[derived from AMSET without the carriers' screening of phonons (r2SCAN's bands fitted to HSE06's, with spin-orbit coupling), and from the phonons' Boltzmann equation (r2SCAN)] Mg3N2 in Ia-3: figure of merit zT at 900 K and optimal hole doping, with κl scaled from its 300 K value = 0.1
[MPB, on r2SCAN with the gap of HSE06] Li3ScTa2Ir3Ga2As in Imm2: smallest centre-to-centre separation of a waveguide pair at λ = 1550 nm = 803 nm
[G₀W₀@r2SCAN] SnCdAsP in I2_12_12_1, No. 24: onset energy of fast electron-initiated impact ionization (G0W0) = 5.1 eV, calculated G₀W₀ bandgap Eg entering the impact ionisation rates = 0.66 eV, G0W0 onset of fast hole-initiated impact ionisation = 3.7 eV, G_0W_0 lifetime τe at E − E_CBM = 15 eV = 0.50 fs
[PBEsol] BeCo3Ti3B2 in P-62m, No. 189, (20-21) facet, spin polarization neglected: work function φ = 4.32 eV